r²SCAN run on HgZr3 in #221 finished: formation enthalpy = -0.15 eV atom⁻¹
r²SCAN, at 300 K with vibrations run on Al9Ir3Y2 in #63 finished: V(300 K) from r2SCAN with phonon contributions = 16.71 Å^3/atom
r²SCAN run on ilmenite TiFeO3 in #148 finished: ρ_calc = 4.91 g/cm^3, decomposition energy ΔE_d (compound minus competing phases) = 28 meV/atom, cohesive energy of the solid = 6.12 eV atom⁻¹ [experimental value: density 4.7 g/cm³ (ilmenite)]
r²SCAN+rVV10 run on GaSrKH6 in #216 finished: formation enthalpy = -0.15 eV atom⁻¹